DFT results

| Crystal | Space group | Functional | Mean density of states in a window of roughly ±0.4 eV centred on EF [states/eV per atom] |
|---|---|---|---|
| rhombohedral Ag5Cu3 | R-3m, rhombohedral | PBEsol | 0.282 |
| Nb4Sn3 | I4/mmm | r2SCAN+SOC | 0.546 |